When a (0001)-oriented slab of Fe₃Ni₂ (approx. thickness: 8 Å, orientation: {111} (parent cubic basis)) is calculated with PBEsol, the work function Φ is 3.92 eV.
When the (112̄0) facet of MgSnSSe (#160) (film thickness 3.9 Å) is calculated with HSE06@PBE, the E_vac − E_CBM is 2.65 eV.
When S substituting for N (site 4 of 4) in YSc₅N₆ (#10) (1 out of 12) is calculated with PBEsol (remark: doubtful: it includes the strain energy of another functional's geometry), the ΔE_sub is 0.96 eV.
When a two-dimensional crystal of MnPtSeS₃ is calculated with WC (remark: doubtful: it includes the strain energy of another functional's geometry), the mixing enthalpy ΔH_mix with respect to MnPtS₄ and MnPtSe₄ in the same 2D structure is 2.822 meV atom⁻¹.
We ran rSCAN on TaNb3Mo2 (P-3m1) (remark: doubtful: it includes the strain energy of another functional's geometry) and found that its enthalpy of mixing ΔH_mix from the Pm3̄m end members TaNb and NbMo is 10.32 meV atom⁻¹.
When NaLiAg₈Cl₁₀ (#2) is calculated with PBE, the enthalpy of mixing ΔH_mix from the C2/m end members NaAg₄Cl₅ and LiAg₄Cl₅ is 0.539 meV atom⁻¹.
When a two-dimensional crystal of Cd₂FeCoBr₈ is calculated with LDA, the E_vac − E_CBM is 5.79 eV.
We ran PBEsol on Y₃HoN₄ (#221) and found that its heat of formation is -1.81 eV per atom.